{"compound": "intermetallic AgAu₉Sn₂", "space_group": "P1̄", "method": "r2SCAN", "electric field gradient Vzz at Ag [×10²¹ V/m²]": -9.67, "asymmetry parameter of the electric field gradient at Ag": 0.39, "electric field gradient Vzz at Sn [×10²¹ V/m²]": 13.9, "asymmetry parameter of the electric field gradient at Sn": 0.92}
{"compound": "intermetallic YCoOs", "space_group": "Imma", "method": "r2SCAN", "smallest osmium–osmium separation d_min [Å]": 2.57, "dNN(Co–Os) [Å]": 2.61, "dNN(Y–Os) [Å]": 3.01}
{"compound": "Ge(NH2)2F2", "space_group": "C2/m", "method": "r2SCAN with spin–orbit coupling", "valence-band spin splitting [meV]": 0.00, "VB spin-splitting coefficient α [eV Å]": 0.00, "CB spin splitting [meV]": 0.00, "k-linear conduction-band spin-splitting coefficient [eV Å]": 0.00}
{"compound": "intermetallic Sc₆CoIn₂", "space_group": "P6̄2m", "method": "r2SCAN", "resistivity × MFP, worst axis [×10⁻¹⁶ Ω m²]": 57.3, "spin polarisation of the current [%]": 11}